- CO on clean diamond(100) with an (2×1) reconstruction of unbuckled dimers, undissociated, 0.99 molecules/nm²: r2SCAN+rVV10 (remark: a lower magnetic state wasn't used) d(C_ads–C_surf), shortest 1.49 Å, largest change in C-O bond length on adsorption 0.056 Å